Computed values

VMn3Sn2C2 (P3m1), at the lattice parameters of VMn3Ga2C2
functional: GGA-PBEsol
remark: doubtful
magnetic moment: 0.26 μ_B/atom

InCu2Sn4 (R-3m), biaxial ε_∥ = +2%, (11-20) plane
functional: PET-OMAD-S (machine-learned potential)
lowest optical phonon frequency at Γ (imaginary shown as negative): 46.92 cm^-1

Sc3AlN4 (Pm-3m), -2.25% uniaxial strain along [001]
functional: GGA-PBEsol
lowest optical phonon frequency at Γ (imaginary shown as negative): -100.5 cm^-1

NaTe (P63/mmc), at the lattice parameters of NaSe
functional: HSE
calculated band gap: 0.95 eV

LaFeSi3 (I4mm)
functional: r²SCAN
lattice constant a: 4.166 Å
c lattice constant: 9.766 Å
theoretical density: 5.465 g/cm^3
average distance from each atom to its closest neighbor: 2.421 Å

HfSn3Zr4N2 (Fmmm)
functional: HSE
lowest optical phonon frequency at Γ (imaginary shown as negative): -70.53 cm^-1

LaCoNiAs2 (I-4m2), -2% uniaxial deformation along [001]
functional: r²SCAN
remark: doubtful: it relaxed to a cell whose proportions differ from the given one's by over 8%
V/N: 17.6 Å³/atom

HfTiZn2 (P4mm), on the lattice of HfTiAg2
functional: r²SCAN
remark: doubtful: differences from other cells or methods may come from unequal k-meshes, smearings or other settings
lowest optical phonon frequency at Γ (imaginary shown as negative): 108.8 cm^-1

ordered HgS0.8Te0.2 (R3m)
functional: MACE-MPA-0+D3(BJ) (machine-learned potential)
G_VRH: 10.56 GPa
Young's modulus (Voigt–Reuss–Hill average): 29.54 GPa
single-crystal elastic constant C11: 63.59 GPa
single-crystal elastic constant C12: 42.88 GPa
single-crystal elastic constant C13: 36.83 GPa
single-crystal elastic constant C33: 79.02 GPa

C2Br4S2 (P21/c), at the lattice parameters of C2Cl4S2
functional: HSE06+D3(BJ)
calculated band gap: 3.69 eV

Sc3Ir2Cu (P4/mmm)
functional: HISS
remark: doubtful
near-Fermi-level density of states (DOS, window half-width ≈ 0.2 eV): 0.286 states/eV per atom

MgTaZn (P4/nmm)
functional: r2SCAN+SOC
near-Fermi-level density of states (DOS, window half-width ≈ 0.2 eV): 0.444 states/eV per atom

CaPdAlGe (R3m)
functional: GGA-PBEsol
electrical resistivity at 300 K: 38.1 uOhm cm

MgLu2HfO6 (R3)
functional: HSE
calculated band gap: 6.34 eV

ordered Cs1.5K0.5Se (P-4m2)
functional: GGA-PBEsol
average electron effective mass: 0.33 m_0

BaRhGa (P4/nmm), at the lattice parameters of SrRhGa
functional: GGA-PBEsol
lowest optical phonon frequency at Γ (imaginary shown as negative): 62.89 cm^-1